Calculated properties

Within r2SCAN meta-GGA, Ta in bcc Mo at the Σ = 3 symmetric tilt boundary, GB plane (112), rotation axis [1-10] (Mo-site substitution at the site of greatest compression, GB area per solute 0.73 nm²) (remark: this method missed its lab check) is found to have an impurity segregation energy with respect to the substitutional position in bulk Mo (negative = attractive) of 0.10 eV.